First-principles data

tetragonal NiMgN (P42/mmc, No. 131) was studied in PBE, where its formation enthalpy equals -0.31 eV/atom. rhombohedral MnGeTe3 (R3m, No. 160) was studied in r2SCAN+rVV10, where its formation enthalpy equals -0.26 eV/atom. hexagonal Al3GaN4 (P63mc, No. 186) was studied in r²SCAN, where its formation enthalpy equals -1.38 eV/atom. monoclinic CoKO2 (P21/c, No. 14) was studied in r2SCAN+U, where its formation enthalpy equals -1.39 eV/atom. Within r2SCAN+rVV10, rhombohedral cadmium sulphate (R-3, No. 148) is found to have a formation enthalpy of -1.46 eV/atom. As measured, CdSO4 (Pmn21) has a formation enthalpy of -926.17 kJ/mol (298 K). RbMnAs (P4/nmm) was studied in r²SCAN, where its formation enthalpy equals -0.65 eV/atom. Within HSE06, B-type samaria is found to have a formation enthalpy of -3.54 eV/atom. Experiment gives it a formation enthalpy of -433.9 kcal/mol (monoclinic, 298.15 K). Within r2SCAN+rVV10, rhombohedral BaCs2S2 (R-3m, No. 166) is found to have a formation enthalpy of -1.62 eV/atom. monoclinic NbOsLi2O6 (Pc, No. 7) was studied in r²SCAN, where its formation enthalpy equals -2.14 eV/atom. Within r²SCAN, tetragonal CoBe4S5 (I-4, No. 82) is found to have a formation enthalpy of -1.05 eV/atom. Within PBE, K4Li2Sm3H10 (I4/mmm) is found to have a formation enthalpy of -0.40 eV/atom. CsBaCl3 (Pnma) was studied in PBE, where its formation enthalpy equals -2.38 eV/atom.